4H-SiC, fluorine–scandium defect pair (F_C–Sc_Si), 4H polytype, charge -1, spin 1/2, on the hexagonal site of Si and the quasi-cubic site of C, about Cs symmetry, nucleus: C with 4 Si at 1.88 to 1.94 Å, 3.46 Å from the atom with the most spin, mean of 2 alike | r²SCAN on HSE06 geometries (remark: in a test radical the isotropic part was over 25% off the all-electron value) | carbon-13 contact hyperfine coupling: 45.7 MHz | anisotropic ¹³C HFC A_aniso (A∥ = A_iso + 2A_aniso): 3.51 MHz
cubic C (space group Fd3̄m), substitutional nickel impurity (Ni_C), charge -2, spin 1, about C3v symmetry, nucleus: C with 4 C at 1.48 to 1.55 Å, 2.63 Å from the atom with the most spin, mean of 3 alike | hybrid DFT (HSE06) | carbon-13 contact hyperfine coupling: -6.09 MHz | anisotropic ¹³C HFC A_aniso (A∥ = A_iso + 2A_aniso): 0.68 MHz | Voronoi atomic spin population ρ: -0.004 electrons | atomic s spin population ρs (PAW sphere): -0.002 electrons | p-orbital spin population in the atom's PAW sphere: -0.006 electrons
sapphire (Al₂O₃), carbon–gallium defect pair (C_O–Ga_Al), charge 0, spin 1, about C1 symmetry, nucleus: C with 1 Ga at 1.90 Å and 3 Al at 1.94 to 2.13 Å, part of the defect and with the most spin | r²SCAN on HSE06 geometries (remark: in a test radical the isotropic part was over 25% off the all-electron value) | carbon-13 contact hyperfine coupling: 79.3 MHz | anisotropic ¹³C HFC A_aniso (A∥ = A_iso + 2A_aniso): -35.1 MHz